Simulation summary

At the HSE06 level, the (Si_{Zr} + Cl_{O}) complex in baddeleyite (ZrO₂) (charge 0, spin 1/2, on the O site with 3 Zr at a mean 2.09 Å, about C1 symmetry, nucleus: Zr with 7 O at 2.05 to 2.31 Å, 3.3 Å from the atom with the most spin) (remark: hardly checked against measurements for such a metal; this charge is never the stable one; much of the isotropic part may be the PAW potential's error; the isotropic part is numerically unsure by about 3 MHz; the orbital term is left out, and may be large; the isotropic part lacks core polarization) shows a zirconium-91 principal hyperfine coupling (smallest in magnitude) of 6.59 MHz, a ⁹¹Zr principal hyperfine coupling constant of intermediate magnitude of 9.15 MHz and an A(⁹¹Zr) principal value (largest in magnitude) of 11.0 MHz.

At the HSE06 level, the (La_{Zr} + F_{O}) complex in zircon-type ZrSiO₄ (charge -1, spin 1/2, about Cs symmetry, nucleus: Zr with 7 O at 2.14 to 2.35 Å and 1 F at 2.38 Å, with the most spin) (remark: hardly checked against measurements for such a metal; this charge is never the stable one; much of the isotropic part may be the PAW potential's error; the isotropic part is numerically unsure by about 3 MHz; the orbital term is left out, and may be large; the isotropic part lacks core polarization) shows a zirconium-91 principal hyperfine coupling (smallest in magnitude) of 146 MHz, a ⁹¹Zr principal hyperfine coupling constant of intermediate magnitude of 147 MHz and an A(⁹¹Zr) principal value (largest in magnitude) of 229 MHz.